First-principles data

| formula | space group | case | method | 3rd-order/2nd-order force ratio in percent for thermal displacements with classical statistics | four-phonon share of heat-carrying phonon scattering in per cent | coherence contribution to lattice thermal conductivity in percent |
|---|---|---|---|---|---|---|
| hexagonal O8Sn3Sr2 | P63mc, no. 186 | at 300 K | r2SCAN | 16 | 3 | 7 |
| monoclinic FGdMoO4 | P21/c, no. 14 | at 300 K | r2SCAN | 14 | 21 | 17 |
| 2H-molybdenum disulphide | P63/mmc, no. 194 | at 300 K | r2SCAN+rVV10 | 12 | 2 | 0.00 |
| cubic Mg6O8Pd | Fm-3m, no. 225 | at 600 K | r2SCAN | 20 | 9 | 11 |